compound, space group, system, theory, remark, result
Zr2Ta2Rh, I4/mmm, -, GGA-PBEsol, -, mean density of states in a window of roughly ±0.2 eV centred on E_F 0.971 states/eV per atom; G_VRH 56.21 GPa; polycrystalline Young's modulus (Hill) 151.6 GPa; C11 229.6 GPa; C12 134.7 GPa; C13 134.2 GPa
ordered Ba0.5Sr0.5CuAs, "P-3m1, no. 164", -, GGA-PBEsol, -, lowest optical phonon frequency at Γ (imaginary shown as negative) 78.01 cm-1
Sb2OSe2, "Cmc21, no. 36", -, r2SCAN+D3(BJ)-ATM, -, theoretical bandgap 0.60 eV
SnGe2Si5, Pmm2, -, HSE, -, theoretical bandgap 0.83 eV
Ba2NiSeO6, "Fm-3m, no. 225", -, GAM, not the ground state, formation energy per atom -1.27 eV atom⁻¹
CaMgTl2BrCl5, "P1, no. 1", P = 3 GPa, r²SCAN, -, atomic volume 25.5 Å^3/atom
NbMoS3Se, "P3m1, no. 156", -, rVV10, without LO-TO splitting, highest-frequency Γ mode without LO–TO splitting 397 cm-1
Sc2Cu3Zn, P-3m1, -, PET-OMat-S (machine-learned potential), -, formation energy per atom -0.25 eV atom⁻¹